TaSi3Ge4 (space group Pm)
functional: HSE06 hybrid DFT
atomic volume: 23 Å^3/atom

silver indium selenide AgInSe2 (space group R-3m, No. 166), -0.75% axial strain in the [1-100] direction
functional: r2SCAN meta-GGA
lattice parameter a: 3.944 angstrom
c: 19.95 angstrom
density: 7.022 g/cm3
nearest-neighbor distance averaged over all atoms: 2.794 angstrom
shortest Se–neighbor distance in the first coordination shell: 2.771 angstrom
maximum first-shell bond length around selenium: 2.869 angstrom
experimental value: AgInSe2 (α-NaFeO2 type, R-3m): a = 3.947, c = 19.884 Å (300 K, metastable high-pressure phase at 1 bar); unstrained AgInSe2 (chalcopyrite, I-42d): density 5.81 g/cm³ (X-ray)

ordered ZnS0.75Te0.25 (space group P3m1, No. 156)
functional: Stillinger-Weber (force field)
atomic volume: 22 Å^3/atom

Zr2MoAu intermetallic (space group Fm-3m, No. 225), +3% (001) biaxial strain
functional: DFT-LDA
remark: without LO-TO splitting
highest-frequency Γ mode without LO–TO splitting: 212 1/cm

KBrCl2 (space group R-3m, No. 166)
functional: PET-MAD-S 1.6 (machine-learned potential)
lowest zone-center optical phonon frequency (negative if imaginary): 61.69 1/cm

ordered Mg0.75Zn1.25Ge (space group P-43m, No. 215)
functional: HSE06 hybrid DFT
DOS near E_F (about ±0.4 eV): 0.103 states/eV per atom
largest normal-mode wavenumber at the simulation cell's Brillouin-zone center: 272.3 1/cm

VRh intermetallic (space group Cmmm, No. 65), +1.5% (100) biaxial strain
functional: HSE06 hybrid DFT
computed band-gap energy: 0.0 eV

AuPS2 (space group Pm, No. 6)
functional: PET-MAD-S 1.6+D3(BJ) (machine-learned potential)
G_H: 14.20 GPa
VRH-averaged elastic modulus E: 36.28 GPa
Poisson's ratio from the Hill-averaged bulk and shear moduli: 0.278

CdHg3Te4 (space group P-43m)
functional: GGA-PBEsol
atomic volume: 34 Å^3/atom

strontium gold antimonide SrAu4Sb (space group F-43m, No. 216)
functional: PET-OMat-S (machine-learned potential)
remark: without LO-TO splitting
highest-frequency Γ mode without LO–TO splitting: 166 1/cm

Sn2PbSi (space group P3m1)
functional: GGA-PBEsol
lowest zone-center optical phonon frequency (negative if imaginary): 20.48 1/cm

HfZrC2 (space group Pmmn)
functional: WC
computed band-gap energy: 0.0 eV

ZnMgGeSe4 (space group I-4, No. 82)
functional: r2SCAN meta-GGA
atomic volume: 25 Å^3/atom

TaRu2 intermetallic (space group P-6m2, No. 187)
functional: DFT-LDA
atomic volume: 15 Å^3/atom

calcium vanadium palladium oxide CaV2PdO8 (space group P-3, No. 147)
functional: GGA-PBEsol
computed band-gap energy: 1.8 eV

Sn3Cd3Se5Te (space group P3m1, No. 156)
functional: PET-MAD-S 1.6 (machine-learned potential)
remark: without LO-TO splitting
highest-frequency Γ mode without LO–TO splitting: 184 1/cm

Au6Sb3Te2Se (space group Cm)
functional: GGA-PBEsol
DOS near E_F (about ±0.4 eV): 0.412 states/eV per atom

Ti2Nb2Ru (space group R-3m)
functional: HISS
DOS near E_F (about ±0.2 eV): 0.721 states/eV per atom

ordered Mg0.5Cd0.25Zn0.25S (space group Amm2, No. 38)
functional: PET-OMAD-S+D3(BJ) (machine-learned potential)
G_H: 18.75 GPa
VRH-averaged elastic modulus E: 51.33 GPa
Poisson's ratio from the Hill-averaged bulk and shear moduli: 0.369
isotropic aggregate V_P: 5.140 km s⁻¹
v_t (polycrystal): 2.344 km s⁻¹
Θ_D (elastic): 282.6 K

MnHfBr6 (space group R-3)
functional: GGA-PBEsol
remark: doubtful: two programs disagree under PBEsol
maximum site-projected spin moment: 4.426 μB

ordered TaVSi2Sb0.5P1.5 (space group I4mm, No. 107)
functional: r2SCAN meta-GGA
formation energy: -0.4 eV/atom

Al5In2Sb4As3 (space group R3m, No. 160)
functional: GGA-PBEsol
atomic volume: 28 Å^3/atom

CdZnPbO4 (space group Imma)
functional: r2SCAN meta-GGA
lowest zone-center optical phonon frequency (negative if imaginary): 47.78 1/cm
κ_l,avg (300 K): 10.07 W/(m·K)
directionally averaged lattice thermal conductivity at 300 K without isotope scattering: 10.18 W/(m·K)

GaAgSe2O8 (space group C2/m, No. 12), -3% (001) biaxial strain
functional: r2SCAN meta-GGA
lattice parameter a: 7.903 angstrom
b lattice parameter: 5.240 angstrom
c: 7.453 angstrom
density: 5.000 g/cm3
nearest-neighbor distance averaged over all atoms: 1.729 angstrom
shortest Se–neighbor distance in the first coordination shell: 1.610 angstrom

Ge2MnSe4 (space group R-3m, No. 166), under 2 GPa pressure
functional: HSE12s
net spin moment: 0.6 μB per atom

Zr2AgCd (space group P4/mmm)
functional: AM05
remark: without LO-TO splitting
highest-frequency Γ mode without LO–TO splitting: 186 1/cm

rubidium sodium silver sulfide RbNa2AgS2 (space group Pnnm, No. 58)
functional: HSE06 hybrid DFT
G_H: 7.29 GPa
VRH-averaged elastic modulus E: 18.85 GPa
largest normal-mode wavenumber at the simulation cell's Brillouin-zone center: 349.8 1/cm
Poisson's ratio from the Hill-averaged bulk and shear moduli: 0.292
isotropic aggregate V_P: 2.943 km s⁻¹
v_t (polycrystal): 1.595 km s⁻¹

cubic BaF2, (110) plane strained biaxially by +1.6%, remaining dimensions unchanged
functional: evGW@r²SCAN
computed band-gap energy: 10.9 eV
experimental value: unstrained BaF2 (Fm-3m): band gap 10.59 eV

ZnSb2 (space group Pna21)
functional: r2SCAN meta-GGA
formation energy: -0.1 eV/atom

AgInAu intermetallic (space group Ima2, No. 46)
functional: r2SCAN meta-GGA
atomic volume: 20 Å^3/atom

Bi2BaB2O7 (space group R32, No. 155)
functional: HSE06 hybrid DFT
computed E_g (direct): 3.922 eV

Y2AuZn intermetallic (space group Pm, No. 6)
functional: HSE06 hybrid DFT
DOS near E_F (about ±0.2 eV): 0.465 states/eV per atom
mean Fermi speed: 3.834 10⁵ m/s